## InZnAgPd (F-43m), nickel on the zinc site, 1 of 8 replaced
PBEsol results
remark: doubtful
ΔE_sub: 0.51 eV

## SbS2 (C2/m), tellurium on the antimony site (site 2 of 2), 1 of 12 replaced
r2SCAN+D3(BJ)-ATM results
ΔE_sub: 1.92 eV

## CsRbCd2P2 (P-3m1), C substituting for P, 1 in 8
LDA results
remark: doubtful: it includes the strain energy of another functional's geometry
ΔE_sub: 4.66 eV

## TaHfGe (I4/mmm), zinc on the germanium site, 1 of 10 replaced
MACE-MPA-0 (machine-learned potential) results
ΔE_sub: 1.43 eV